The (010) facet of IrNiGeSi (Pmc2₁) (17.8 Å film) was studied in rev-vdW-DF2, where its WF equals 5.05 eV.
The (110) facet of B2 CoAl (Pm3̄m) (10.1 Å film) was studied in DFT (LDA), where its DOS within ~0.2 eV of EF equals 0.622 states/eV per atom.
Within DFT-HSE06, the (112̄0) facet of Al₂PAs (R3m) (13.8 Å film) is found to have an EA of 4.39 eV.
Within DFT-r2SCAN, Br_{Te} (3-fold site) in a sheet of Sb₂Te₃ (1 in 21) is found to have a cell parameter a of 4.332 angstrom, a separation of the outermost nuclei along the surface normal of 7.319 angstrom, a mean dopant–neighbour distance over the 3 closest atoms of 3.123 angstrom and a per-atom area change ΔA/A0 of 1.765 %.
A (112̄0) thin film of CdHgS₂ (about 8 Å thick ({110} on the underlying cubic axes)) was studied in HSE06@PBE, where its valence band maximum below the vacuum level equals 6.44 eV.
The (100) surface of Cd2HgF6 (Immm) (5.8 Å film) was studied in PBE+D3 (remark: doubtful: it includes the strain energy of another functional's geometry), where its surface energy equals 0.87 J m⁻².
Within rev-vdW-DF2, a two-dimensional crystal of SnPtS₂TeSe is found to have a calculated band gap Eg of 0.39 eV.
A neutral Si vacancy (next to 1 C) in Ge3Si2C (Cm) (36-atom cell) was studied in DFT-PBEsol, where its largest host-atom relaxation distance equals 0.440 angstrom.
Within DFT-r2SCAN, the (110) facet of chalcopyrite CuGaSe₂ (3.9 Å film) is found to have an EA of 3.48 eV. In the lab, CuGaSe2 (I-42d) shows an electron affinity of 4 eV.
Within DFT-PBE, the (110) surface of ZnTe (F-43m) (6.6 Å film) is found to have an EA of 3.57 eV. Experimentally, ZnTe (F-43m) has an electron affinity of 3.5 eV (300 K).
Neutral Alᵢ in AlSb (Cmc2₁) (under -1% of biaxial strain in the (10-10) plane, 32-atom cell, Sb-rich) was studied in PET-OMat-S+D3(BJ) (machine-learned potential), where its E_f equals 1.85 eV.
Within optB88-vdW, As_{S} in HfSTe (P3m1) (1 in 9) is found to have a DOS within ~0.4 eV of EF of 0.136 states/eV per atom.
Ba5Ta2Nb2O15 (P-3m1) was studied in DFT-r2SCAN, where its formation enthalpy equals -3.27 eV/atom.
The (110) facet of AlB₂P₃ (Cmc2₁) (10.3 Å film) was studied in PBE0@PBE, where its valence band maximum below the vacuum level equals 5.90 eV.
Within DFT-PBEsol, C substituting for N (next to 3 Ge) in Zr3Ge3N8 (R3) (1 in 16) (remark: doubtful: it includes the strain energy of another functional's geometry) is found to have a substitution energy of 2.27 eV.
Within DFT-PBE, the (112̄0) facet of Ga₂AlAs₂Sb (P3m1) (8.3 Å film) is found to have a valence band maximum below the vacuum level of 4.91 eV.
A neutral Al vacancy (site 2 of 2) in ScBiAl2O6 (R3) (40-atom cell) was studied in DFT-r2SCAN, where its mean radial shift ⟨Δr⟩ of the defect's first neighbours (negative if inward) equals 0.167 angstrom and its largest host-atom relaxation distance equals 0.298 angstrom.
Within HSEsol, a sheet of Zn2PbGeO4 (remark: doubtful) is found to have a valence band maximum below the vacuum level of 5.09 eV.
A two-dimensional crystal of Cr₂ICl₅ was studied in revPBE, where its largest local spin magnetic moment μ_spin equals 3.201 Bohr magnetons.
The (101̄0) facet of CaGa₂ (P6₃/mmc) (11.5 Å film) was studied in DFT (LDA) (remark: doubtful: the cells may differ in a second way, such as a distortion that only some of them made, so their differences needn't come from the stated change), where its DOS within ~0.2 eV of EF equals 0.650 states/eV per atom.
CaCo₂P₂ (I4/mmm) was studied in DFT (LDA), where its atomic volume equals 13.3 Å3/atom.
Within SevenNet-0+D3(BJ) (machine-learned potential), the (11-20) surface of CaBaS2 (R-3m) (8.5 Å film) is found to have a surface energy of 0.89 J m⁻².
The (112̄0) facet of 3R-AgAlO₂ (8.7 Å film) was studied in DFT-r2SCAN, where its EA equals 3.66 eV.
A two-dimensional crystal of La₂N₂IBr was studied in r2SCAN+D4 (remark: doubtful), where its valence band maximum below the vacuum level equals 5.29 eV.
Within DFT-PBE, a two-dimensional crystal of 1T-GeI₂ (4 layers) is found to have an orientationally averaged effective hole mass (harmonic average) of 3.796 m_0.
P₂Se₃ (C2/m) was studied in PBEsol+D3(BJ), where its calculated band gap Eg equals 0.23 eV.
Within DFT-PBEsol, neutral Va_{Se} in AgSe (F4̄3m) (32-atom cell) is found to have a mean radial shift ⟨Δr⟩ of the defect's first neighbours (negative if inward) of 0.677 angstrom and a largest host-atom relaxation distance of 0.677 angstrom.
Within HSE06@PBE, a two-dimensional crystal of In₄TeSeS₂ (Pm) (1 layer) (remark: doubtful) is found to have an EA of 3.96 eV.
Neutral Va_{Al} (site 4 of 4) in InGaAl₄N₆ (Cm) (36-atom cell) was studied in DFT-PBEsol, where its total magnetic moment per cell equals 3 Bohr magnetons and its largest local spin magnetic moment μ_spin equals 0.445 Bohr magnetons.
Within PET-OMat-S (machine-learned potential), NiCuAl (P3m1) is found to have a formation enthalpy of -0.23 eV/atom.
Within DFT-PBEsol, HfTaZr₂Ti₄Si₈ (Cm) is found to have a calculated band gap Eg of 0.00 eV.
TiFeSb₄ (I422) was studied in WC, where its calculated band gap Eg equals 0.00 eV.